First-principles data

formula & symmetry & theory & Ti–C nearest-neighbor distance [Å] & Ti–As nearest-neighbor distance [Å] & Ti–In nearest-neighbor distance [Å] \\
\hline
Ti4InC2As & P-6m2, #187 & DFT-r2SCAN & 2.13 & 2.62 & 3.03 \\